Simulation summary

Tl2CaO2 [R-3m] by r2SCAN+rVV10 → formation energy -1.74 eV/atom
Ca3Cu [P4/mmm] by DFT-r2SCAN → formation energy 0.01 eV/atom
trigonal PtCo2Sb6 [P-31m, trigonal] by DFT-r2SCAN → formation energy -0.17 eV/atom
triclinic C17H10BrNO3 [P-1, triclinic] by r2SCAN+rVV10 → formation energy -0.09 eV/atom
Rb3PrEr2S6 [C2/m] by r2SCAN+rVV10 → formation energy -2.15 eV/atom
monoclinic U2NaK3S6 [C2/m, monoclinic] by r2SCAN+rVV10 → formation energy -1.74 eV/atom
monoclinic NpNiKSe3 [P21/m, monoclinic] by r2SCAN+rVV10 → formation energy -1.28 eV/atom
hexagonal Ga2FeLa6 [P-62m, hexagonal] by DFT-r2SCAN → formation energy -0.28 eV/atom